Simulation summary

According to AM05, HfGeSi2O8 [Imm2] (at 5 GPa) has an average electron effective mass of 0.39 m0.
According to r²SCAN, β-quartz SiO2 (+2% uniaxial strain along [0001]) has an average electron effective mass of 0.52 m0. In the lab, SiO2 (amorphous) shows an electron mass of 0.5 m_e (film, tunnelling effective mass, thermally grown thin oxide, Fowler-Nordheim tunnelling).
At the GGA-PBEsol level, rutile SnO2 [P42/mnm] (-1.5% uniaxial strain along [001]) shows an average electron effective mass of 0.19 m0. As measured, unstrained SnO2 (P42/mnm) has an electron mass of 0.3 m_e (density-of-states).
At the PW91 level, PbZn3Se2Te2 [Cm] shows an average electron effective mass of 0.19 m0.